Computed values

Formula  Symmetry  Case  Theory  Vacuum work function [eV]  measured
C54 titanium disilicide  No. 70  (0 0 1) face, 8.5 Å thick film  GGA-PBE  3.7  TiSi2 (Fddd): work function = 3.95 eV